According to r2SCAN+U, brannerite-type MnV<sub>2</sub>O<sub>6</sub> in C2/m, No. 12 has a D<sub>calc</sub> of 4.14 g/cc and an energy relative to competing phases of -17 meV atom⁻¹.